Calculated properties

Task: estimate the MS-B86bl result for CSi3 (space group Pmmn).
Answer: ΔH_f 0.1 eV/atom

Task: estimate the rVV10 result for CuAgAl2C2O2Cl8 (space group P1).
Answer: incompressibility 12 GPa

Task: estimate the r2SCAN+rVV10 result for Nb2V3Ni (space group R-3m).
Answer: N(E) within ~0.2 eV of E_F 1.135 states/eV per atom

Task: estimate the r2SCAN result for HfAgGa2 (space group P4/mmm).
Answer: phonon-limited basal-plane resistivity at 300 K 16.57 uOhm cm, c-axis ρ_e-ph at 300 K 10.95 uOhm cm, electron-phonon coupling constant λ 0.324 and mean free path of electrons at 300 K 11.24 nm

Task: estimate the B1WC result for TaRhSn (space group F-43m).
Answer: theoretical band gap 1.9 eV

Q: What does HSE06 give for K2BiF6 (space group P-3m1) (remark: doubtful: the average over energy may be far from the value at the Fermi level itself, and can even change the other way)?
A: The N(E) within ~0.4 eV of E_F is 0.270 states/eV per atom.

Task: estimate the PBEsol result for MgBeCd4Se2Te4 (space group C2) (uniaxial strain ∥ [010]: +2%).
Answer: mean atomic volume 30 Å^3/atom

Task: estimate the mBEEF result for NaAlMo2O8 (space group P-3m1).
Answer: direction-averaged hole mass m_h (harmonic mean) 2.650 m₀